Computed values

r²SCAN run on TiTaPt2 (space group P4/mmm) finished: permittivity at 633 nm (ε1) = -10, permittivity at 633 nm (ε2) = 25